The reaction Zn* + F* + Ga(NMe2)3(g) → Zn(NMe2)* + GaF(NMe2)2(g) at a top Zn atom (originally bonded to 5 F) on (110) facet of ZnF$_{2}$ (1.65 nm² supercell) was studied in rev-vdW-DF2//r²SCAN+rVV10 (remark: not checked against measurements), where its ΔE$_{rxn}$ for the ligand-uptake step equals 0.21 eV.

An Al$_\text{Hf}$ center in monoclinic hafnium oxide (charge +1, spin 1, about C1 symmetry, nucleus: Hf with 7 O at 2.03 to 2.25 Å, 2.25 Å from the atom with the most spin) was studied in DD-PBE0 on HSE06 geometries (remark: a lower, rearranged state exists; the isotropic part lacks core polarization), where its isotropic hyperfine coupling constant of ¹⁷⁷Hf equals -14.6 MHz and its ¹⁷⁷Hf dipolar HFC A$_{dip}$ (A∥ = A$_{iso}$ + 2A_dip) equals -0.53 MHz.

Within PBEsol ΔSCF on r²SCAN+rVV10 geometries, a Cl atom (bonded to Si of the surface) of reacted Cl2 (split into CH3Cl (with CH3 from the slab, with no bond to the surface) and Cl (on Si)) on α-cristobalite SiO2(101) with 2.4 OSiMe3 and 2.4 OH per nm² (coverage 0.61 per nm²) (remark: its lab check passed, but had no case like this; one of several forms of this termination; other products may be lower) is found to have a Cl 2p3/2 binding energy (referenced to the vacuum level of the adsorbate-free surface, calibrated to one measured line) of 204.38 eV.

An O atom (bonded to 2 In and 1 Ga; 2.55 Å from the defect) at interstitial H (charge -1; as H on metal; nearest metals Zn at 1.7 Å, In at 2.0 Å, Ga at 2.7 Å, In at 3.2 Å and In at 3.3 Å) in amorphous indium gallium zinc oxide with an atomic ratio of In:Ga:Zn = 2:1:1 was studied in DFT (r2SCAN) (remark: such values missed their lab check; a learned potential made the glass; usually not the lowest form at this charge), where its ¹⁷O quadrupolar coupling constant C_Q equals 5.51 MHz and its electric field gradient asymmetry parameter equals 0.70.

Within scalar-relativistic MP2, the F–K pair (neutral atoms, isolated) (lowest electronic state found, head-on collision, vs. center-of-mass energy) (remark: not checked against measurements) is found to have a closest-approach distance at 1000 eV of 0.366 Å and a closest-approach distance at 3000 eV of 0.2243 Å.

Within optB88-vdW//rev-vdW-DF2, H$_{2}$* dissociation to 2 H* on Cp/Ru(0001) at 1.3 Cp/nm² (supercell area of 1.59 nm²) (remark: the same calculation in rev-vdW-DF2 missed its lab check on clean surfaces' barriers; the clean surface's cell may differ in width) is found to have a ΔE$_{a}$,app (covered − clean), with gas-phase reference states of 0.02 eV.

Within scalar-relativistic Hartree-Fock, the isolated neutral Sr–Sr diatomic system (pair energy minus the sum of the isolated-atom energies, lowest state found) (remark: not checked against measurements) is found to have an interaction energy ΔE$_{int}$ at 0.3 Å of 9139.8 eV, an interaction energy ΔE$_{int}$ at 0.35 Å of 6110.7 eV, an interaction energy ΔE$_{int}$ at 0.4 Å of 4263.5 eV, an interaction energy ΔE$_{int}$ at 0.45 Å of 3113.8 eV, an interaction energy ΔE$_{int}$ at 0.5 Å of 2275.7 eV and an interaction energy ΔE$_{int}$ at 0.6 Å of 1229.7 eV.

Ag in solid solution in titanium diboride (TiB$_{2}$) (P6/mmm) (chemical potentials bounded by the elemental phases or spontaneous vacancy formation, competing compounds not considered) was studied in optB86b-vdW on r²SCAN geometries (remark: the same calculation in r2SCAN missed its lab check; may not be converged with the cell's size; this route is in doubt), where its equilibrium activation energy for diffusion by the Ti vacancy mechanism, relative to its most stable site (Ti-rich limit) equals 11.37 eV and its activation energy for Ti-vacancy-mediated diffusion at equilibrium under B-rich conditions, referenced to the most stable site equals 6.99 eV.

the reaction W((CH3)3CN)2(CH3NCH2)(N(CH3)2)* → W((CH3)3CN)2(N(CH3)2)* + CH3NCH2* on W(110) was studied in optB88-vdW//rev-vdW-DF2 (remark: the same calculation in rev-vdW-DF2 missed its lab check; the barrier may be too low, as DFT didn't follow the whole path; an earlier saddle may be higher), where its activation barrier relative to the adsorbed reactant equals 0.37 eV.

Within r²SCAN on r²SCAN+rVV10 geometries, the reaction Si-O + H2 → Si-H + H-O of one molecule with one Si-O bond in BPSG with an atomic ratio B:P:Si = 3:2:14 (modeled as Si$_{28}$B$_{6}$P$_{4}$O$_{75}$) (reaction at the bond whose TS lies lowest of those examined) (remark: barely checked against measurements; the glass is a bond-switching model; probably about 0.2 eV too low, to judge by coupled cluster on molecules; a higher saddle may lie on the way) is found to have a barrier height from the molecule's lowest-energy configuration adjacent to the bond of 1.55 eV.

Within DFT (r2SCAN), F-doped amorphous In-Ga-O (one F_O, In:Ga = 1:1) (on a threefold O site with Ga neighbors at 1.85, 1.88 and 2.04 Å in the pristine host, Fermi energy at the conduction band edge, with respect to ½F$_{2}$ and ½O$_{2}$) (remark: a learned potential made the glass; not checked against measurements; one site in one model; in a larger cell the conduction band may take its electrons) is found to have an E$_{f}$ (q = -1) of 2.21 eV.

Within r²SCAN-D4//ωB97X-D3(BJ), the gas-phase reaction HfCp2Cl2 + C6H5OH → Hf(OC6H5)CpCl2 + CpH (second reactant: a molecular model of a phenolic hydroxyl; surface modeled: an oxidised carbon mask, or a resist) (remark: not checked against measurements; part of the path wasn't followed, so the barrier may be higher) is found to have a 298 K activation enthalpy for the singlet channel measured from the separated-reactant asymptote of 49.2 kJ/mol.

The P$_\text{Si}$-v$_\text{C}$ associate in 4H-silicon carbide (4H polytype, charge 0, spin 1/2, on the quasi-cubic site of C and the quasi-cubic site of Si, about Cs symmetry, nucleus: Si with 3 C at 1.89 to 1.98 Å, 3.01 Å from the atom with the most spin, mean of 2 alike) was studied in PBEsol on HSE06 geometries, where its ∫(ρ↑ − ρ↓) dV over the atom's Voronoi cell equals 0.094 electrons.

the gas-phase dissociative electron attachment e⁻ + SiMe2(NCO) → SiMe2 + NCO⁻ was studied in CCSD(T)//ωB97X-D3(BJ) (remark: not checked against measurements), where its thermochemical onset at 0 K equals 0.47 eV.

A Zr$_\text{i}$ center in monoclinic zirconia (P2$_{1}$/c) (charge -1, spin 1/2, about C1 symmetry, nucleus: Zr with 7 O at 2.14 to 2.31 Å and 1 Zr at 2.67 Å, with the most spin) was studied in PBEsol on HSE06 geometries (remark: hardly checked against measurements for such a metal; the orbital term is left out, and may be large; the isotropic part lacks core polarization), where its ⁹¹Zr anisotropic hyperfine coupling constant b (A∥ = a + 2b) equals -11.8 MHz.

a Ga vacancy near the interface of amorphous Al$_{2}$O$_{3}$ on amorphous InGaZnO$_{4}$ (within non-crystalline InGaZnO$_{4}$, 0.4 Å from interface no. 1) was studied in HISS (remark: one site in one model; a metastable level in HSE06; the glass itself may hold the carrier; includes a wider rearrangement of the stack; the same calculation in HSE06 missed its lab check), where its thermodynamic charge-state transition energy (+1/0) measured from the valence band top of amorphous InGaZnO$_{4}$ equals 2.86 eV and its thermodynamic charge-state transition energy (-1/-2) measured from the valence band top of amorphous InGaZnO$_{4}$ equals 3.14 eV.

the first transition state in the aqueous oxidation of the Si-Si bond of SiH(OH)-SiH2 in the ring SiH(OH)(SiH2)4 (a cluster model of amorphous silicon) by HO2⁻ (3 further explicit waters, etchant at 1 mol/L, multistep oxidation; at this point: Si-O forms) was studied in B3LYP-D4/C-PCM, where its Si–Si(leaving group) distance equals 2.359 Å, its imaginary-mode frequency ν$_{i}$ (magnitude) equals 93 cm^-1, its interatomic distance r(Si-O) for the developing bond equals 2.263 Å and its angle θ between the incipient bond and the bond to the leaving group (LG) equals 78 deg.

Within scalar-relativistic r²SCAN, the Ar–Co pair (neutral atoms, isolated) (lowest state identified, spin-unrestricted SCF) is found to have a N↑ − N↓ at 0.2 Å separation of 1, a N↑ − N↓ at 0.25 Å separation of 1, a N↑ − N↓ at 0.3 Å separation of 1, a N↑ − N↓ at 0.35 Å separation of 1, a N↑ − N↓ at 0.4 Å separation of 1 and a N↑ − N↓ at 0.45 Å separation of 1.

Within r²SCAN-D4//ωB97X-D3(BJ), the gas-phase dissociation Ag(NH3) → Ag + NH3 (remark: not checked against measurements) is found to have a bond strength (BDE, 0 K) of 0.32 eV.

Within B3LYP-D4/C-PCM with no outer waters, aqueous-phase [SnCl(H$_{2}$O)$_{3}$]+ (disphenoidal geometry, multiplicity 1) is found to have a bond distance between Sn and Cl of 2.499 Å, a minimum Sn–O(H2O) bond distance of 2.349 Å and a largest Sn–O$_{w}$ bond distance of 2.497 Å.

Within r²SCAN+rVV10, a P atom (bonded to 3 H, and to Al of the surface) of intact adsorbed PH3 on am-Al$_{2}$O$_{3}$ with a surface OH concentration of 7.2 per nm² (surface coverage 0.90 nm⁻²) (remark: one small patch, and a learned potential made the glass; the surface is metastable, as it has a lower form) is found to have a d(P–H) of 1.41 Å, an interatomic distance of the P-Al bond (adsorbate to substrate) of 2.64 Å and a height relative to the topmost heavy atom of the surface before adsorption of 0.4 Å.

dissociative electron capture by Si$_{3}$Cl$_{8}$ in the gas phase giving Si(SiCl$_{3}$)Cl$_{2}$ + SiCl$_{3}$⁻ (parent molecule: octachlorotrisilane) was studied in B2GP-PLYP-D3(BJ)//ωB97X-D3(BJ) (remark: not checked against measurements), where its thermochemical onset at 0 K equals 0.37 eV.

Within r²SCAN + T-matrix and Boltzmann transport, a C$_\text{Be}$ center in wurtzite beryllium oxide (+2 charge state, 1 × 10²⁰ defects per cm³, at 300 K within the relaxation time approximation, excluding scattering by free carriers) (remark: this method missed its lab check on dopants that give free carriers; the defect's scattering is probably a little low) is found to have a frequency below which phonons carry 50% of the heat of 6.3 THz and a cutoff phonon mean free path for 50% accumulation of κ$_{lat}$ of 110 nm.

Within DFT (r2SCAN), a Ge$_\text{Si}$ center in beta-silicon nitride (uncharged) is found to have a germanium–nitrogen distance for the 4 closest nitrogen neighbors of 1.83 Å and a Ge–N bond-stretching force constant (4 nearest N neighbours) of 17.0 eV/Å².

A Cu$_\text{i}$ center in Al3 Cu2 (P-3m1) was studied in r²SCAN + defect scattering theory (remark: not checked against measurements), where its Tr(Δρ$_{0}$)/(3c) (c → 0) equals 3.81 μΩ cm per at.%, its specific residual resistivity along the a axis (dilute limit) equals 3.23 μΩ cm per at.% and its c-axis residual resistivity per atomic percent in the dilute limit equals 4.97 μΩ cm per at.%.

Within DFT (r2SCAN), an O atom (neighbours Zn at 1.97 Å (which has 4 O), Zn at 2.02 Å (4 O), In at 2.17 Å (4 O), In at 2.34 Å (6 O); 2.89 Å from the defect) at an O vacancy (charge +1; the missing O was bonded to 2 In and 2 Zn; nearest metals In at 2.0 Å, Zn at 2.3 Å, Zn at 2.5 Å, In at 2.7 Å and Zn at 3.2 Å) in amorphous In-Zn mixed oxide with a molar In-to-Zn ratio of 1:2 (remark: a learned potential made the glass; it may ionize in a larger cell; this form is never the stable one in HSE06) is found to have a N$_{s}$↑ − N$_{s}$↓ in the atom's PAW sphere of 0.007 electrons and a p-projected spin density integrated over the atomic PAW sphere of 0.059 electrons.

Within binary-encounter-Bethe (BEB) theory on Hartree-Fock orbitals with an ωB97M-V threshold, gaseous Al(SiH3) (name: (silyl)aluminium) (remark: not checked against measurements) is found to have a total cross section for ionization by electron impact at 50 eV of 9.28 Å², a total cross section for ionization by electron impact at 70 eV of 8.84 Å², a total cross section for ionization by electron impact at 100 eV of 7.87 Å², a total cross section for ionization by electron impact at 200 eV of 5.51 Å², a total cross section for ionization by electron impact at 500 eV of 2.94 Å² and a total cross section for ionization by electron impact at 1000 eV of 1.72 Å².

Y2Ru3Ge5 (Ibam) (r2SCAN structure, axes c < a < b) was studied in LAK, where its ballistic conductance per unit area across the (001) plane equals 0.118 ×10¹⁵ S/m², its ballistic conductance per unit area across the (100) plane equals 0.0797 ×10¹⁵ S/m², its ballistic conductance per unit area across the (010) plane equals 0.0452 ×10¹⁵ S/m², its ballistic conductance per unit area across the (110) plane equals 0.0710 ×10¹⁵ S/m², its ballistic conductance per unit area across the (101) plane equals 0.114 ×10¹⁵ S/m² and its ballistic conductance per unit area across the (011) plane equals 0.109 ×10¹⁵ S/m².

the third transition state (TS3) in the mechanism by which H₃PO₄ breaks the Nb–O bond of NbO(OH)₂-ONbO(OH)₂ (a cluster representing Nb₂O₅) in water (3 further explicit waters, etchant at 1 mol/L, a path on which the metal first binds the new group; at this point: 2 H transfers) was studied in B3LYP-D4/C-PCM, where its Nb-O bond distance (bond to the leaving group) equals 1.970 Å and its imaginary-mode frequency ν$_{i}$ (magnitude) equals 805 cm^-1.

Within DFT (r2SCAN), Ni on Si's site in Si2ON2 (Cmc21) (remark: this charge state isn't settled) is found to have a Bader charge of the Ni atom in charge state +1 of 1.39 e and a Bader charge of the Ni atom in charge state 0 of 1.40 e.

Within HSE06 on r²SCAN geometries, a Ga atom (bonded to 4 O; 3.04 Å from the defect) at an O vacancy holding one H (charge -1; as H on metal; the missing O was bonded to 2 In, 1 Ga and 1 Zn; nearest metals Zn at 1.6 Å, In at 2.0 Å, In at 2.7 Å, Ga at 3.3 Å and Zn at 3.4 Å) in InGaZnO$_{4}$ (amorphous, low density, 5.53 g/cm³) (remark: such values missed their lab check; a learned potential made the glass; metals trap two of the electrons, and in HSE06 such forms are almost never as stable as charge +1; includes a lasting rearrangement of the glass) is found to have a NQCC C_Q for Ga-71 of -21.7 MHz.

Within CCSD(T)//ωB97X-D3(BJ), the gas-phase protolysis Ni(CH2CHCH2)2 + HCl → Ni(CH2CHCH2)Cl + CH3CHCH2 (remark: the same calculation in ωB97M-V missed its lab check on activation energies; a large T1 diagnostic; its basis overbinds saddles with such heavy atoms, so the barrier is probably too low) is found to have a 298 K activation enthalpy for the singlet channel measured from the separated-reactant asymptote of 33.4 kJ/mol.